Simulation summary

Task: estimate the PBE (216 sites) result for 3C-SiC:NV⁻ (cap Sn/Ge/Ge, strain ε = (+0.8%, −0.4%, +1%)).
Answer: D 877.5 MHz and E 77.3 MHz